Cu2SiS3 (Cmc21): calculated and measured properties

Lattice thermal conductivity at 300 K. Calculations give 6 W/(m K) with Boltzmann equation in r²SCAN, 4.376 W/(m K) with PET-OMAD-S (machine-learned potential), 6.44 W/(m K) with Boltzmann equation in r²SCAN+rVV10, 6.991 W/(m K) with PBEsol, 6 W/(m K) with r2SCAN and 3.014 W/(m K) with PET-OMat-S (machine-learned potential). In the lab it is 2.3 W/(m K) (thermal conductivity, high-temperature form, 300 K).

Density. Calculations give 4.03 g/cm³ with HSEsol, 3.99 g/cm³ with r2SCAN, 3.7 g/cm³ with B3LYP, 4.08 g/cm³ with HSE06+D3, 4.078 g/cm³ with PBEsol, 3.97 g/cm³ with r²SCANh, 4.03 g/cm³ with r²SCAN+rVV10 and 3.89 g/cm³ with HSE06. Measurements give 3.81 g/cm³ (high-temperature form).